Simulation summary

Formula & Symmetry & Case & Theory & Result \\
\hline
HfNbFe3Rh & R3m & - & r2SCAN & density 10.29 g/cc; energy relative to competing phases 88 meV/atom; cohesion energy 5.61 eV per atom; N(EF) 0.49 per eV per atom \\
Br7IrPt & P21/c, no. 14 & nonmagnetic calculation & r2SCAN+rVV10 & density 6.39 g/cc; cohesion energy 3.01 eV per atom \\
O3PdZr & P-1, no. 2 & - & r2SCAN & density 6.81 g/cc; energy relative to competing phases 112 meV/atom; cohesion energy 6.03 eV per atom \\
BGa & Im-3, no. 204 & - & r2SCAN & density 4.70 g/cc; energy relative to competing phases 153 meV/atom; cohesion energy 4.36 eV per atom; N(EF) 0.60 per eV per atom \\
ordered In0.25Ga0.75Sb & P-43m, no. 215 & - & r2SCAN+rVV10 & density 5.62 g/cc; energy relative to competing phases 14 meV/atom; cohesion energy 3.06 eV per atom \\
SrAuSnF7 & Pmmm & - & r2SCAN & density 4.41 g/cc; energy relative to competing phases 116 meV/atom; cohesion energy 4.17 eV per atom \\
BaCuO3Y & Pbcm, no. 57 & - & r2SCAN & density 5.26 g/cc; energy relative to competing phases 41 meV/atom; cohesion energy 5.77 eV per atom \\
Ru2S5Sr & Pca21, no. 29 & - & r2SCAN & density 5.12 g/cc; energy relative to competing phases 159 meV/atom; cohesion energy 4.63 eV per atom \\
B4MnNb2SiV5 & Imm2, no. 44 & - & r2SCAN & density 6.36 g/cc; energy relative to competing phases 205 meV/atom; cohesion energy 5.85 eV per atom; N(EF) 0.60 per eV per atom \\
La3SbSe4Sr & P21/m, no. 11 & - & r2SCAN & density 5.67 g/cc; energy relative to competing phases 42 meV/atom; cohesion energy 5.05 eV per atom; N(EF) 0.02 per eV per atom \\
LaSbTe3 & Cmcm, no. 63 & - & r2SCAN+rVV10 & density 6.41 g/cc; energy relative to competing phases 71 meV/atom; cohesion energy 3.86 eV per atom \\
MoO5V2 & Cmcm, no. 63 & - & r2SCAN+U & density 4.82 g/cc \\